formula	system	theory	remark	shift of the onset of the O K-edge absorption (relative to the same atom without the defect) [eV]	shift of the centroid of the O K-edge absorption (relative to the same atom without the defect) [eV]
non-crystalline InGaZnO4 formed by cooling at 3 kelvin per picosecond	O atom (of a hydroxyl; neighbours Ga at 2.03 Å (which has 5 O), In at 2.26 Å (6 O), Zn at 2.38 Å (5 O); H at 0.968 Å; 0.97 Å from the defect) at interstitial H (charge +1; as a hydroxyl; nearest metals Ga at 2.5 Å, Zn at 2.7 Å, Zn at 2.7 Å, In at 2.8 Å and Zn at 2.8 Å)	r²SCAN with half a core hole	such values missed their lab check; a learned potential made the glass	1.75	0.91